Q: What does DFT (r2SCAN) give for GaAsSSe3 [P1] (remark: doubtful)?
A: The hole mass (harmonic mean over directions) is 0.824 m_e.

Task: estimate the hybrid DFT (HSE06) result for Y2In3Ga3P8 [P3m1, #156].
Answer: calculated band gap 1.28 eV

Task: estimate the hybrid DFT (HSE06) result for NbWMo [P3m1, #156].
Answer: density of states within about 0.2 eV of the Fermi level 0.418 states/eV per atom and mean Fermi velocity 8.668 10⁵ m/s

Q: What does DFT (LDA) give for InGaP2 [Cmmm, #65]?
A: The volume is 23.5 Å³ per atom.

Task: estimate the DFT (r2SCAN) result for Cs2PbCl2I2 [I4/mmm, #139].
Answer: lowest optical phonon at the zone centre (negative if imaginary) 26.38 cm⁻¹

Task: estimate the hybrid DFT (HSE06) result for Ta2Pd [Fmmm, #69].
Answer: formation energy -0.30 eV per atom

Task: estimate the DFT-PBEsol result for MgAl2GeN4 [I-4, #82] (remark: doubtful).
Answer: hole mass (harmonic mean over directions) 1.547 m_e

Task: estimate the WC result for Y6InSnC2 [Fm-3m, #225] (constrained to the Y6SnGeC2 lattice).
Answer: density of states within about 0.2 eV of the Fermi level 0.300 states/eV per atom